amorphous HfO2 with 6.7 OH per nm², reaction O-H* + Hf(NMe2)4 → O-Hf(NMe2)3* + HNMe2 (Hf(NMe2)4 = tetrakis(dimethylamido)hafnium) at a full inhibitor layer of 1-hexyne (bound by BuCCH + OH* → C6H9* + H2O; 5.0 per nm²), 1.19 nm² cell by optB88-vdW//r²SCAN+rVV10 (remark: not checked against measurements; from a constrained structure, not a true saddle; one patch of a glass that a learned potential made) -> transition-state level, with the zero of energy at the separated reactants 4.65 eV, activation energy E_a referenced to the adsorbed state 5.71 eV, ΔE_TS, inhibited minus uninhibited surface, each at its best site 6.66 eV